DFT results

DFT-r2SCAN run on tricopper arsenide (Cu₃As) [I-43d, cubic] finished: formation energy ΔEcp relative to the most competing phases = 7 meV per atom, DOS at the Fermi level = 0.20 per eV per atom
Boltzmann transport at a constant relaxation time (r2SCAN's bands fitted to HSE06's, with spin-orbit coupling) run on Pb₅Bi₄Sn₂Te₁₁Se₂ [P-1, triclinic], temperature: 600, bands: hse06, doping: 19 finished: S (p = 10¹⁹ cm⁻³, T = 600 K, constant τ) = 207 μV/K, hole conductivity effective mass at 600 K and a carrier concentration of 10¹⁹ cm⁻³ = 0.69 m_e, Nv*K* (p-type, 10¹⁹ cm⁻³, 600 K) = 1.9, p-type power factor maximised over carrier concentration at 600 K for a 10 fs scattering time = 16.9 μW/(cm K²), doping-optimized p-type power factor along the most favorable axis at 600 K for a 10 fs scattering time = 21.1 μW/(cm K²), thermoelectric power factor (PF) anisotropy ratio, best/worst axis, with hole doping optimised for the best axis (T = 600 K) = 2.2
DFT-r2SCAN run on HfIr₆InB [P4/nmm, tetragonal] finished: theoretical density = 18.50 g/cc, formation energy ΔEcp relative to the most competing phases = -13 meV per atom, cohesive energy = 6.98 eV/atom, DOS at the Fermi level = 0.39 per eV per atom
DD-r2SCANH with spin-orbit coupling run on ordered Sr₀.₇₅Ca₀.₂₅O [Pm-3m, cubic] finished: smallest vertical gap relative to the band gap Eg, both from DD-r2SCANH = 0.00 eV
DFT-r2SCAN run on Mg₇Ga₃Sb₃S₇ [Pmm2, orthorhombic] finished: net magnetization = 0.00 μB/atom
DFT-r2SCAN run on YTaRhIrSb₂ [I2₁2₁2₁, orthorhombic] finished: net magnetization = 0.00 μB/atom
r2SCAN+rVV10 run on half-Heusler LiInSi finished: formation energy per atom = -0.20 eV/atom
DFT-r2SCAN run on FeAlN2 [I-42d] finished: largest local moment = 3.35 μB, magnetization = 0.00 T, lowest energy among non-FM spin configurations, referenced to FM = -579.4 meV per magnetic atom
DFT-r2SCAN run on ZnSi₈P [P-3m1, trigonal] finished: volume per atom = 19.9 Å³ per atom
DFT-r2SCAN run on CoNi₂Be₃ [P-3m1, trigonal], (10-10) surface, no spin finished: electron work function = 4.80 eV
DFT-r2SCAN run on potassium hexafluoronickelate(IV) (K₂NiF₆) [P-3m1, trigonal], temperature: 300 finished: c-axis κ_lat at 300 K from first-principles Boltzmann transport (r²SCAN) = 0.77 W m⁻¹ K⁻¹
Boltzmann equation in the hybrid HSE06 run on MgZrN2 [I41/amd] finished: κC/(κP + κC) at 300 K (phonon BTE, HSE06) = 3.59 %, ratio of κL along the most conductive direction to that along the least conductive at 300 K (Boltzmann transport, HSE06) = 1.21, lattice thermal conductivity along the least conductive direction at 300 K (BTE, HSE06) = 11.10 W m⁻¹ K⁻¹, average fractional linewidth Γ/ω at T = 300 K from the HSE06 phonon BTE = 1.72 %, average lattice thermal conductivity at 300 K from the Boltzmann transport equation (HSE06) = 12.69 W m⁻¹ K⁻¹, isotropically averaged κph for 20 nm grains at 300 K at the HSE06 level = 4.5 W m⁻¹ K⁻¹
DFT-HSE06 run on Re₃TcRu₂B₉ [P3m1, trigonal] finished: calculated band gap = 0.00 eV
r2SCAN+rVV10 run on ZrTe₂Br₅ [C2/m, monoclinic] finished: G = 7 GPa, Young's modulus E = 18 GPa
r2SCAN+U+rVV10 run on Na₂Ni₃O₇ [P-1, triclinic] finished: net magnetization = 0.00 μB/atom
r2SCAN+rVV10 run on Mg₈Ru₅Os₃B₃₂ [Pmm2, orthorhombic] finished: formation energy per atom = -0.22 eV/atom